Calculated properties

According to TASK, BiSbOS2 (P4/nmm) (-3% biaxial strain in the (001) plane) has a computed smallest direct gap of 0.346 eV.

At the DFT-LDA level, Ta5Pt2 (I4/mmm) shows a density of states within about 0.2 eV of the Fermi level of 0.853 states/eV per atom.

According to DFT-LDA, Rh2PdZn3 (P4/mmm) has a density of states within about 0.2 eV of the Fermi level of 0.428 states/eV per atom.

At the GGA-PBEsol level, Rh2Ni3 (Immm) (-1.5% biaxial strain in the (100) plane) (remark: doubtful: two programs disagree under PBEsol) shows a mean in-plane stress, positive in tension of -5.369 GPa.

According to r²SCAN, KAsF4 (C2) has a lowest optical phonon at the zone centre (negative if imaginary) of 90.59 cm⁻¹, a mean electronic relative permittivity of 2.141 and a long-wavelength refractive index (mean over directions) of 1.463.

At the r²SCAN level, GeC (R-3m) (-1.5% biaxial strain in the (0001) plane) shows a lattice constant a of 3.180 Å, a lattice constant c of 16.44 Å, a density of 5.859 g/cm³, a mean distance to the nearest neighbour of 1.773 Å, a shortest distance from Ge to its first shell of neighbours of 1.974 Å and a longest distance from Ge to its first shell of neighbours of 1.974 Å.

According to r2SCAN+rVV10, BS (boron monosulfide) (Fm-3m) has a density of states within about 0.2 eV of the Fermi level of 0.256 states/eV per atom, a mean Fermi velocity of 13.89 10⁵ m/s and an energy relative to the R3m structure of 1249 meV/atom.

At the HISS level, Cd4SSe2Te (R3m) ((10-10) plane strained biaxially by -2%) shows a computed band gap of 1.1 eV.

According to RS-DDH, KSrRhF6 (P312) ((11-20) plane strained biaxially by +1.5%) has a computed band gap of 7.4 eV.

At the TASK level, Ga2GeSe (I-42d) (under an applied pressure of 8 GPa) shows a computed band gap of 2.0 eV.

According to BEEF-vdW, Pb2ZnO2Br2 (C2/m) has a lowest optical phonon at the zone centre (negative if imaginary) of 49.81 cm⁻¹.

According to GGA-PBEsol, Ba3Sc4O9 (R-3) has a formation energy of -3.3 eV per atom.